First-principles data

α-cristobalite SiO2(101) with 4.9 single silanols per nm², band of the O-H stretch of weakly hydrogen-bonded OH bonded to Si (the lower in wavenumber of 2 such; one mode per cell) at the reacting site before the step O-H* + BCl3 → O-BCl2* + HCl, 1.6 nm² cell by rev-vdW-DF2 → d_avg of the bonds involved in the stretching mode 0.981 angstrom